Formula, Case, Theory, Remark, Shortest bond from adsorbate W to surface Mo [Å], Shortest bond from adsorbate F to surface Mo [Å], Shortest bond from adsorbate W to surface N [Å], Largest change in W-F bond length on adsorption [Å]
WF6 on clean β-Mo2N(001), "coverage 0.69 per nm², intact", r²SCAN+rVV10, "the surface is metastable, as it has a lower form", 2.62, 2.10, 2.10, 0.299